[HSE06 on r2SCAN geometries] In-Ga-O in the amorphous phase (In:Ga at. ratio 1:1), Ga atom (bonded to 4 O; to 5 O without the defect; 2.04 Å from the defect) at an O vacancy (charge 0; the missing O was bonded to 2 In and 2 Ga; nearest metals In at 2.0 Å, Ga at 2.0 Å, Ga at 2.4 Å, In at 2.9 Å and In at 3.4 Å) (remark: such values missed their lab check; a learned potential made the glass): quadrupole coupling C_Q of ⁷¹Ga = 14.6 MHz
[r²SCAN] glassy Ga2O3, Ga atom (bonded to 5 O; 3.56 Å from the defect) at interstitial H (charge +1; as a hydroxyl; nearest metals Ga at 2.3 Å, Ga at 2.6 Å, Ga at 2.7 Å, Ga at 2.7 Å and Ga at 2.9 Å) (remark: such values missed their lab check; a learned potential made the glass): quadrupole coupling C_Q of ⁷¹Ga = 12.5 MHz, field-gradient asymmetry η = 0.66
[LAK on r2SCAN geometries] a-InGaZnO (In:Ga:Zn = 1:1:2), Ga atom (bonded to 4 O at 1.85 to 1.91 Å), defect-free, quenched sample 7 (remark: such values missed their lab check; a learned potential made the glass): quadrupole coupling C_Q of ⁷¹Ga = 11.2 MHz
[r2SCAN with semicore states] In-Ga-O in the amorphous phase (In:Ga at. ratio 1:5), Ga atom (bonded to 4 O at 1.81 to 1.86 Å) (the higher in coupling of 2 such), defect-free, quenched sample 3 (remark: such values missed their lab check; a learned potential made the glass): quadrupole coupling C_Q of ⁷¹Ga = 17.4 MHz